Calculated properties

| crystal | system | theory | remark | vertical IP [eV] |
|---|---|---|---|---|
| gaseous HBr | name: hydrogen bromide | CCSD(T)//ωB97X-D3(BJ) | - | 11.56 |
| gaseous CoCp2 | name: bis(cyclopentadienyl)cobalt | B2GP-PLYP-D3(BJ)//ωB97X-D3(BJ) | the double hybrid and the other functionals disagree; a ground state's spin is unsure | 4.68 |
| gaseous FeH2(CO)4 | name: tetracarbonyldihydridoiron | B2GP-PLYP-D3(BJ)//ωB97X-D3(BJ) | not checked against measurements | 9.94 |
| gaseous Zr(NH2)(NMe2) | name: amido(dimethylamido)zirconium | r2SCAN-D4//ωB97X-D3(BJ) | not checked against measurements; a ground state's spin is unsure; not a one-electron transition, so may not be a spectrum's first strong band | 5.80 |